Calculated properties

When holes in Sr3Be2O5 (P21/c) is calculated with r2SCAN+SOC, the thermopower at 900 K for a doping level of 1e+18 cm⁻³ is 838 uV/K, the thermopower at 900 K for a doping level of 1e+19 cm⁻³ is 639 uV/K, the thermopower at 900 K for a doping level of 1e+20 cm⁻³ is 441 uV/K and the thermopower at 900 K for a doping level of 1e+21 cm⁻³ is 246 uV/K.
When mobile electrons in Ga₂ZnTe₂S₂ (P1) is calculated with r2SCAN+SOC, the thermopower at 900 K for a doping level of 1e+18 cm⁻³ is -624 uV/K, the thermopower at 900 K for a doping level of 1e+19 cm⁻³ is -428 uV/K, the thermopower at 900 K for a doping level of 1e+20 cm⁻³ is -246 uV/K and the thermopower at 900 K for a doping level of 1e+21 cm⁻³ is -109 uV/K.
We ran HSE06+SOC on p-type conduction in double perovskite NbScCa₂O₆ and found that its thermopower at 900 K for a doping level of 1e+18 cm⁻³ is 920 uV/K, its thermopower at 900 K for a doping level of 1e+19 cm⁻³ is 722 uV/K, its thermopower at 900 K for a doping level of 1e+20 cm⁻³ is 524 uV/K and its thermopower at 900 K for a doping level of 1e+21 cm⁻³ is 328 uV/K.
We ran r2SCAN+SOC on p-type conduction in 8H-ZnS and found that its thermopower at 900 K for a doping level of 1e+20 cm⁻³ is 334 uV/K.